Calculated properties

LAK with a full core hole on r2SCAN geometries run on amorphous InGaZnO4 generated with a cooling rate of 3 K/ps, O atom (neighbours Ga at 1.86 Å (which has 4 O), Ga at 1.89 Å (4 O), In at 2.17 Å (4 O); 2.4 Å from the defect) at an O vacancy (charge 0; the missing O was bonded to 2 In and 1 Ga; nearest metals In at 1.4 Å, In at 2.3 Å, Ga at 2.4 Å, In at 3.1 Å and Zn at 3.2 Å), 1 eV broadening applied, energy calibrant: measured ZnO peak (remark: such values missed their lab check; a learned potential made the glass) finished: onset of the O K-edge absorption (where the cross-section reaches 0.25 Mb) = 531.86 eV, centroid of the O K-edge absorption (over 528 to 548 eV) = 538.71 eV, peak energy of the O K-edge absorption (1st of 3 peaks) = 535.7 eV, peak energy of the O K-edge absorption (2nd of 3 peaks) = 538.5 eV, peak energy of the O K-edge absorption (3rd of 3 peaks) = 544.8 eV